[HSE06 ΔSCF on r2SCAN+rVV10 geometries] α-cristobalite SiO2(101) with 4.9 single silanols per nm², C atom (in C5H14InO; bonded to 3 H and In; one of 2 alike) of reacted InMe2(OiPr) (turned into C5H14InO (with H from the slab, on O)), coverage 0.61 per nm² (remark: not checked against measurements; other products may be lower): core-level C 1s binding-energy shift (relative to C bonded to 3 H and In in gaseous InMe2(OiPr)) = -0.31 eV
[B2GP-PLYP-D3(BJ)//ωB97X-D3(BJ)] gas-phase ion-pair formation e⁻ + Ga(OiPr)2 → Ga(OiPr)⁺ + OiPr⁻ + e⁻ (remark: not checked against measurements): thermodynamic energy threshold E_thr at 0 K = 8.77 eV
[harmonic transition-state theory on RPBE//rev-vdW-DF2] the reaction Mo(C6H6)* → Mo* + C6H6* on Mo(321) (remark: the barrier may be far too high, as the path may not begin at the reactant's lowest pose; DFT didn't follow the whole path): log10 of the forward rate coefficient in s⁻¹ at 200 °C = 3.2, log10 of the forward rate coefficient in s⁻¹ at 300 °C = 4.9, log10 of the forward rate coefficient in s⁻¹ at 400 °C = 6.2, log10 of the reverse rate coefficient in s⁻¹ per surface site at 300 °C, for unit coverages of the reacting species = 5.1
[ωB97M-V/SMD//B3LYP-D4] first intermediate in the aqueous cleavage of the Si-F bond of Si(OH)3-F by water (helped by NH4⁺), 3 further explicit waters, etchant at 1 mol/L, associative path; at this point: adduct: Wiberg bond index (WBI) for the Si-F bond to the departing group = 0.52, IAO charge on the central Si atom = 1.93 e, IAO atomic charge on the departing F atom = -0.64 e
[PBEsol ΔSCF on HSE06 geometries] amorphous SiO2 with a monoclinic HfO2(001) overlayer, O atom (bonded to 1 Si at 1.61 Å and 2 Hf at 2.26 to 2.29 Å; 4.7 Å from the defect's centre; 0.2 Å into the monoclinic HfO2 from the interface) at an O vacancy with 2 La in place of 2 Hf beside it (charge 0; 0.9 Å into the monoclinic HfO2 from the interface) in a stack (remark: atoms' shifts narrowly missed their lab check; one small model of the interface; includes a wider rearrangement of the stack): O 1s core-electron binding energy (CEBE) minus its mean inside the monoclinic HfO2 without the defect = 0.57 eV, O 1s core-level shift in the initial-state approximation, referenced to the average over interior sites of defect-free m-HfO2 = -0.09 eV, core-hole screening contribution to the O 1s binding energy shift, referenced to the average over interior sites of defect-free m-HfO2 = 0.66 eV
[binary-encounter-Bethe (BEB) theory on Hartree-Fock orbitals with an ωB97M-V threshold] gaseous SnH2(OMe), name: dihydrido(methoxo)tin (remark: not checked against measurements): total electron-impact ionization cross section at the peak = 8.97 Å², electron energy E_max at peak ionization cross section = 70 eV
[PBE0-D3(BJ)] gaseous AlMe3(NH2Me): total dipole moment = 4.88 D, energy of the highest occupied molecular orbital = -6.76 eV, computed H-L gap = 6.10 eV, ZPVE = 456.9 kJ mol⁻¹, standard molar entropy S°_m(298 K) = 434 J/(mol K), harmonic vibrational frequency of the most intense IR band = 742 cm⁻¹
[r2SCAN+rVV10] N2 adsorbed on Si(100)-(2×1), with one NH2 and one H on each dimer, and every NH2 on the same side of the row, coverage 0.85 per nm², intact: surface deformation energy = 0.00 eV, distortion energy of the adsorbate, E_dist,ads = 0.00 eV, interaction energy of the strained adsorbate and surface in the distortion/interaction analysis = -0.10 eV, nonlocal dispersion component of E_ads = -0.07 eV, ΔZPVE upon adsorption = 0.02 eV, highest normal-mode wavenumber of the adsorbate in the harmonic approximation = 2427 cm⁻¹